[r2SCAN+rVV10] BaY2Te4 in Cmcm: one-dimensional rms displacement of Ba atoms at 298 K = 0.128 Å, one-dimensional rms displacement of Y atoms at 298 K = 0.106 Å, one-dimensional rms displacement of Te atoms at 298 K = 0.116 Å
[DFT (r2SCAN)] Mn1 Pd7 in Fm-3m, #225: one-dimensional rms displacement of Mn atoms at 298 K = 0.085 Å, one-dimensional rms displacement of Pd atoms at 298 K = 0.075 Å
[DFT (r2SCAN)] Cl1 Ga3 Ge3 Na4 O12 in P-43n, #218: one-dimensional rms displacement of Na atoms at 298 K = 0.129 Å, one-dimensional rms displacement of Ga atoms at 298 K = 0.092 Å, one-dimensional rms displacement of Ge atoms at 298 K = 0.088 Å, one-dimensional rms displacement of O atoms at 298 K = 0.115 Å, one-dimensional rms displacement of Cl atoms at 298 K = 0.146 Å
[DFT (r2SCAN)] Bi1 K3 O3 in I-43m, #217: one-dimensional rms displacement of K atoms at 298 K = 0.136 Å, one-dimensional rms displacement of Bi atoms at 298 K = 0.117 Å, one-dimensional rms displacement of O atoms at 298 K = 0.128 Å
[DFT (r2SCAN)] BaYSi4N7 in P63mc: one-dimensional rms displacement of Ba atoms at 298 K = 0.068 Å, one-dimensional rms displacement of Y atoms at 298 K = 0.057 Å, one-dimensional rms displacement of Si atoms at 298 K = 0.054 Å, one-dimensional rms displacement of N atoms at 298 K = 0.067 Å
[DFT (r2SCAN)] L12 TiAl3 in Pm-3m, #221: one-dimensional rms displacement of Ti atoms at 298 K = 0.067 Å, one-dimensional rms displacement of Al atoms at 298 K = 0.073 Å
[DFT (r2SCAN)] NaBa4CuO4(CO3)2 in I-42m: one-dimensional rms displacement of Na atoms at 298 K = 0.091 Å, one-dimensional rms displacement of Ba atoms at 298 K = 0.089 Å, one-dimensional rms displacement of Cu atoms at 298 K = 0.071 Å, one-dimensional rms displacement of C atoms at 298 K = 0.097 Å, one-dimensional rms displacement of O atoms at 298 K = 0.135 Å
[r2SCAN+U+rVV10] B2 F8 V1 in C2/m, #12: one-dimensional rms displacement of V atoms at 298 K = 0.133 Å, one-dimensional rms displacement of B atoms at 298 K = 0.131 Å, one-dimensional rms displacement of F atoms at 298 K = 0.152 Å
[r2SCAN+rVV10] BaS3 in Aea2: one-dimensional rms displacement of Ba atoms at 298 K = 0.147 Å, one-dimensional rms displacement of S atoms at 298 K = 0.156 Å
[r2SCAN+U] Cs1 Fe1 O8 S2 in P-3, #147: one-dimensional rms displacement of Cs atoms at 298 K = 0.147 Å, one-dimensional rms displacement of Fe atoms at 298 K = 0.090 Å, one-dimensional rms displacement of S atoms at 298 K = 0.088 Å, one-dimensional rms displacement of O atoms at 298 K = 0.118 Å
[DFT (r2SCAN)] Ca6 S8 Zr1 in Fm-3m, #225: one-dimensional rms displacement of Ca atoms at 298 K = 0.092 Å, one-dimensional rms displacement of Zr atoms at 298 K = 0.084 Å, one-dimensional rms displacement of S atoms at 298 K = 0.087 Å
[r2SCAN+U] Cs1 F3 Fe1 in C2/c, #15: one-dimensional rms displacement of Cs atoms at 298 K = 0.111 Å, one-dimensional rms displacement of Fe atoms at 298 K = 0.089 Å, one-dimensional rms displacement of F atoms at 298 K = 0.118 Å
[r2SCAN+rVV10] C3H4CuN3S in P2_1/c, #14: one-dimensional rms displacement of Cu atoms at 298 K = 0.135 Å, one-dimensional rms displacement of C atoms at 298 K = 0.126 Å, one-dimensional rms displacement of N atoms at 298 K = 0.119 Å, one-dimensional rms displacement of H atoms at 298 K = 0.214 Å, one-dimensional rms displacement of S atoms at 298 K = 0.119 Å
[DFT (r2SCAN)] Mg1 O3 Zr1 in R-3, #148: one-dimensional rms displacement of Mg atoms at 298 K = 0.075 Å, one-dimensional rms displacement of Zr atoms at 298 K = 0.062 Å, one-dimensional rms displacement of O atoms at 298 K = 0.074 Å
[DFT (r2SCAN)] Au1 La1 O1 Se1 in Cmme, #67: one-dimensional rms displacement of La atoms at 298 K = 0.079 Å, one-dimensional rms displacement of Au atoms at 298 K = 0.116 Å, one-dimensional rms displacement of O atoms at 298 K = 0.088 Å, one-dimensional rms displacement of Se atoms at 298 K = 0.100 Å
[DFT (r2SCAN)] alpha-PbO2-type SnO2: one-dimensional rms displacement of Sn atoms at 298 K = 0.054 Å, one-dimensional rms displacement of O atoms at 298 K = 0.071 Å
[r2SCAN+U] BaYFeO4 in Pnma: one-dimensional rms displacement of Ba atoms at 298 K = 0.080 Å, one-dimensional rms displacement of Y atoms at 298 K = 0.062 Å, one-dimensional rms displacement of Fe atoms at 298 K = 0.063 Å, one-dimensional rms displacement of O atoms at 298 K = 0.082 Å
[DFT (r2SCAN)] Ca1 O6 Pt1 Sr3 in R-3c, #167: one-dimensional rms displacement of Sr atoms at 298 K = 0.076 Å, one-dimensional rms displacement of Ca atoms at 298 K = 0.072 Å, one-dimensional rms displacement of Pt atoms at 298 K = 0.054 Å, one-dimensional rms displacement of O atoms at 298 K = 0.082 Å
[r2SCAN+rVV10] Th3P4-type Th3As4: one-dimensional rms displacement of Th atoms at 298 K = 0.071 Å, one-dimensional rms displacement of As atoms at 298 K = 0.076 Å
[r2SCAN+rVV10] Ag1 Ga1 Se4 Si1 in I-4, #82: one-dimensional rms displacement of Ag atoms at 298 K = 0.149 Å, one-dimensional rms displacement of Ga atoms at 298 K = 0.111 Å, one-dimensional rms displacement of Si atoms at 298 K = 0.096 Å, one-dimensional rms displacement of Se atoms at 298 K = 0.109 Å
[DFT (r2SCAN)] Ge2 Ni1 Y1 in Cmcm, #63: one-dimensional rms displacement of Y atoms at 298 K = 0.083 Å, one-dimensional rms displacement of Ni atoms at 298 K = 0.083 Å, one-dimensional rms displacement of Ge atoms at 298 K = 0.084 Å
[r2SCAN+rVV10] SrCuBi in P63/mmc: one-dimensional rms displacement of Sr atoms at 298 K = 0.105 Å, one-dimensional rms displacement of Cu atoms at 298 K = 0.120 Å, one-dimensional rms displacement of Bi atoms at 298 K = 0.097 Å
[r2SCAN+U] CuFeO(PO4) in Pnma: one-dimensional rms displacement of Cu atoms at 298 K = 0.077 Å, one-dimensional rms displacement of Fe atoms at 298 K = 0.070 Å, one-dimensional rms displacement of P atoms at 298 K = 0.063 Å, one-dimensional rms displacement of O atoms at 298 K = 0.087 Å
[r2SCAN+rVV10] α-MnTe in P63/mmc: one-dimensional rms displacement of Mn atoms at 298 K = 0.124 Å, one-dimensional rms displacement of Te atoms at 298 K = 0.100 Å